Calculated properties

According to r2SCAN + T-matrix and Boltzmann transport, Cr on the C site (Cr_C) in 3C-silicon carbide (space group #216) (charge state +2, 2 unpaired electrons, off-site Cr resembling a vacancy-interstitial pair, free-carrier scattering neglected, defect concentration 1 × 10²⁰ cm⁻³) (remark: this method missed its lab check on dopants that give free carriers; the defect's scattering is probably a little low; leaves out scattering by the defect's spin or reorientation; may not be converged in the phonon mesh; rough, as a distortion around the defect is nearly unstable; the force constants are rough) has a lattice thermal conductivity at 300 K with defect scattering from force-constant changes only of 158 W/(m K).